1. non-defect Al-O bond near the interface of a-Al₂O₃ covered by a-ZrO₂, 1.0 Å into the amorphous Al2O3 from interface 1, total charge 0, reaction: Al-O + H2 → Al-H + H-O: r²SCAN + transition-state theory with a kT/h prefactor (remark: one path at one site in one model; not checked against measurements) log10 k_f (k_f in s⁻¹, ZPE-corrected) at 125 °C 9.3, log10 k_f (k_f in s⁻¹, ZPE-corrected) at 400 °C 11.0, log10 of the backward rate constant in s⁻¹, including ZPE correction, at 125 °C 10.0, log10 of the backward rate constant in s⁻¹, including ZPE correction, at 400 °C 11.4
2. an adatom of Ti on free-standing monolayer antimonene (buckled honeycomb): HSE06 (remark: such values missed their lab check) ε(+/0) − E_v 0.50 eV, E_c − ε(+/0) 1.31 eV, charge-state transition energy E(+1/0) on the absolute vacuum scale -4.75 eV, ε(0/-) − E_v 1.56 eV, E_c − ε(0/-) 0.24 eV, charge-state transition energy E(0/-1) on the absolute vacuum scale -3.68 eV